DFT results

We ran LDA on CdPb$_5$S$_2$Se$_4$ (space group No. 1) (keeping the CdHg$_5$S$_2$Se$_4$ lattice) and found that its reciprocal of the direction-averaged inverse hole effective mass is 0.685 mₑ.